{"compound": "amorphous form of InGaZnO4", "system": "O atom (bonded to 1 In and 2 Ga; to 1 In and 3 Ga without the defect; 2.52 Å from the defect) at an O vacancy (charge +2; the missing O was bonded to 2 In and 1 Ga; nearest metals Ga at 2.4 Å, In at 2.5 Å, In at 2.5 Å, Ga at 3.0 Å and Zn at 3.1 Å)", "method": "HSE06 on r2SCAN geometries", "remark": "such values missed their lab check; a learned potential made the glass", "¹⁷O quadrupolar coupling constant C_Q [MHz]": 3.84}